crystal & symmetry & method & remark & result \\
\hline
BaW4O12 & Im-3m & r²SCAN+U & - & nearest neighbours (W–O) 1.93 Å; nearest neighbours (Ba–O) 2.72 Å \\
NaTl3Ga2I6 & C2/m & r²SCAN+rVV10 & - & energy above hull 74 meV/atom; cohesive energy 2.60 eV/atom; density 5.62 g/cm³; formation energy with spin-orbit coupling -0.634 eV/atom \\
NiCu & Pmmn & r²SCAN & - & states at the Fermi level per eV per atom of its element (Ni 3d) 1.43; states at the Fermi level per eV per atom of its element (Cu 3d) 0.15 \\
In2BiSe & I41/amd & r²SCAN+rVV10 & - & quadrupole coupling size (Bi) 45.2 MHz; highest NQR line (Bi) 7.53 MHz; field gradient Vzz (Se) 8.65 ×10²¹ V/m²; field gradient's asymmetry (Se) 0.00 \\
TlNi3O6 & C2/m & r²SCAN+U & - & magnetisation 0.30 T \\
BaAt2·2H2O & C2/c & r²SCAN shifted to the HSE06 gap & - & onset of direct absorption at 1 per μm 3.68 eV; calculated onset above band gap 0.14 eV; onset of direct absorption at 10 per μm 4.59 eV; direct absorption at 589 nm 0.00 per μm; efficiency of an ideal solar cell 0.5 μm thick by direct absorption 0.6 % \\
Cs3NaU2S6 & C2/m & HSE06 & - & calculated band gap 2.39 eV \\
Y2InSi2 & P4/mbm & r²SCAN & - & interband ε2 (0.5 eV) 37; interband ε2 (0.75 eV) 31; interband ε2 (1 eV) 25; interband ε2 (1.25 eV) 21; interband ε2 (1.5 eV) 23; interband ε2 (2 eV) 24 \\
Fe2Co3Ir4 & C2/m & r²SCAN & - & mean Bader charge (Fe) 0.51 e; mean Bader charge (Co) 0.27 e; mean Bader charge (Ir) -0.46 e \\
RbNaSc2Cl8 & R-3 & r²SCAN+rVV10 & - & energy above hull 118 meV/atom; cohesive energy 4.07 eV/atom; density 2.35 g/cm³ \\
Nb3Au2 & I4/mmm & r²SCAN & - & wavelength (dip in reflectance) 650 nm; reflectance (dip in reflectance) 54 % \\
HoCr2Si2 & I4/mmm & r²SCAN & 4f moments left out & log moment slope with log volume 1.12; hydrostatic bulk modulus 103 GPa \\
Ta2NbTe2Se4 & P3m1 & r²SCAN+rVV10 & - & density 7.65 g/cm³ \\
TiTaB4 & P6/mmm & r²SCAN & - & field gradient Vzz (Ti) 2.30 ×10²¹ V/m²; field gradient's asymmetry (Ti) 0.00; quadrupole coupling size (Ti) 13.7 MHz; highest NQR line (Ti) 2.94 MHz; field gradient Vzz (Ta) 8.38 ×10²¹ V/m²; field gradient's asymmetry (Ta) 0.00 \\
NaLi2InBr6 & R3 & r²SCAN+rVV10 & - & field gradient Vzz (Na) 0.096 ×10²¹ V/m²; field gradient's asymmetry (Na) 0.00; quadrupole coupling size (Na) 0.240 MHz; highest NQR line (Na) 0.120 MHz; field gradient Vzz (In) 0.041 ×10²¹ V/m²; field gradient's asymmetry (In) 0.00 \\
WIrB4 & P-6m2 & r²SCAN & - & colour CIELAB (L*) 69; colour CIELAB (a*) -5; colour CIELAB (b*) -5; colour CIELAB (C*) 7 \\
KAgFeCl5 & C2/c & r²SCAN+U+rVV10 & - & volume 27.2 Å³/atom \\
La3Co2Al3 & C2/m & r²SCAN & - & volume 22.3 Å³/atom \\
Sc3Ru3Ge2Si & P-62m & r²SCAN & - & nearest neighbours (Ru–Si) 2.41 Å; nearest neighbours (Ru–Ge) 2.67 Å; nearest neighbours (Sc–Ge) 2.72 Å \\
Pt8Ge2B & C2/m & r²SCAN & - & colour CIELAB (L*) 78; colour CIELAB (a*) 2; colour CIELAB (b*) 3; colour CIELAB (C*) 4 \\
Y3Rh3In2Sn & Amm2 & r²SCAN & - & nearest neighbours (Rh–Sn) 2.70 Å; nearest neighbours (Rh–In) 2.76 Å; nearest neighbours (Y–Rh) 2.97 Å \\
NaNpS2 & I41/amd & r²SCAN & - & site moments (Np) 3.67 μB; site moments (S) -0.04 μB \\
TbCu4Al8 & I4/mmm & r²SCAN & - & colour CIELAB (L*) 84; colour CIELAB (a*) 0.00; colour CIELAB (b*) -2; colour CIELAB (C*) 2 \\
Cs3Ge2Br9 & P3m1 & r²SCAN+rVV10 shifted to the HSE06 gap & - & refractive index at 589 nm (across c) 1.57; refractive index at 589 nm (along c) 1.31 \\